K4NiO4 [C2/m] / DFT-LDA / electronic density of states near the Fermi level (within about 0.4 eV) 0.654 states/eV per atom / spin polarization near the Fermi level -82.71 % / maximum site-projected spin moment 0.849 μ_B
Sc2ZrS3 [P63/mmc], Ti substituting for Zr, 1 in 6 / HSE06 hybrid DFT (remark: doubtful: the cells may differ in a second way, such as a distortion that only some of them made, so their differences needn't come from the stated change) / electronic density of states near the Fermi level (within about 0.4 eV) 0.293 states/eV per atom
magnesium silicide (Mg5Si3) [I4/mcm], Pb substitutional on Si (5-fold site), 4.17% Pb substitution / DFT-LDA / electronic density of states near the Fermi level (within about 0.4 eV) 0.358 states/eV per atom
hafnium niobium nitride (Hf5NbN6) [R32], neutral antisite Hf on the Nb sublattice, supercell size: 48 atoms / MS-B86bl / electronic density of states near the Fermi level (within about 0.4 eV) 0.267 states/eV per atom